DFT results

- zinc-blende-type AlN alloyed with Ge, with cation-site fractions of 12.5% Ge and 4.17% compensating vacancies, fully relaxed Al40Ge6N48 supercell, one special quasi-random structure: r2SCAN (remark: not checked against measurements) E − Ewz 49.4 meV per formula unit